Simulation summary

1. m-hafnium dioxide, phosphorus at the oxygen position, threefold O site, charge -1, P relaxed off the site: GGA-PBEsol on-site force constant of P (softest direction) 9.5 eV/Å², on-site force constant of P (intermediate direction) 11.4 eV/Å², on-site force constant of P (stiffest direction) 29.6 eV/Å²
2. anatase TiO2 co-doped with 1 Dy on Ti and 1 F on O sites per 16 formula units, lowest arrangement found, stress-free, space group Pm: r2SCAN+rVV10 (remark: not checked against measurements) mean bond length of Ti 1.942 Å, effective coordination number of Ti 5.8, mean bond length of Dy 2.194 Å, effective coordination number of Dy 5.8
3. breakdown of RuCl2(CO) already adsorbed on Al/Ru-terminated RuAl(110) into RuCl2* and CO*: rev-vdW-DF2 (remark: this method missed its lab check; the saddle has no imaginary mode on a rigid slab; the saddle is mainly another motion than the bond's breaking) activation barrier from the adsorbed reactant 0.34 eV
4. a single Hf adatom on bare TaC(100): transition-state theory on RPBE with r2SCAN+rVV10's prefactor (remark: the same calculation in r2SCAN+rVV10 missed its lab check on barriers) rate per path of hopping in the easiest direction (25 °C) 2.2e+10 s⁻¹
5. non-crystalline In–Ga–Zn oxide with [In]:[Ga]:[Zn] = 1:1:2, O atom (bonded to 2 In and 2 Zn; 3.96 Å from the defect) at an O vacancy (charge +2; the missing O was bonded to 1 Ga and 2 Zn; nearest metals Zn at 2.4 Å, Zn at 2.5 Å, Ga at 3.0 Å, Zn at 3.1 Å and Ga at 3.3 Å): LAK on r2SCAN geometries (remark: such values missed their lab check; a learned potential made the glass) quadrupole coupling C_Q of ¹⁷O -2.86 MHz
6. amorphous In-Ga oxide (In:Ga = 3:1), O atom (bonded to 3 In and 1 Ga; 2.66 Å from the defect) at an O vacancy holding two H (charge 0; as two H on metals; the missing O was bonded to 2 In and 2 Ga; nearest metals Ga at 1.8 Å, In at 2.3 Å, Ga at 2.5 Å, In at 2.6 Å and Ga at 3.5 Å): r²SCAN (remark: such values missed their lab check; a learned potential made the glass) quadrupole coupling C_Q of ¹⁷O -4.16 MHz, field-gradient asymmetry η 0.40
7. the reaction SiH3N(CH3)2* → SiH2N(CH3)2* + H* on Si-terminated Mo3Si(110) precovered with 5.9 I per nm², 1.35 nm² cell: RPBE//rev-vdW-DF2 (remark: the layer rearranges into a higher form than its reference, and a lower one may exist; getting through the layer probably has a higher barrier; it binds differently on the clean surface) energy of the transition state less that on the clean surface, both relative to the gas 3.34 eV
8. A-type lanthanum(III) oxide, cobalt at the lanthanum position, charge -2, spin 1, about C1 symmetry, nucleus: La with 7 O at 2.37 to 2.71 Å and 1 Co at 3.10 Å, 3.1 Å from the atom with the most spin: HSE (remark: hardly checked against measurements for such a metal; the isotropic part lacks core polarization) principal ¹³⁹La hyperfine value (smallest in size) -3.06 MHz, principal ¹³⁹La hyperfine value (middle in size) -3.45 MHz, principal ¹³⁹La hyperfine value (largest in size) -4.82 MHz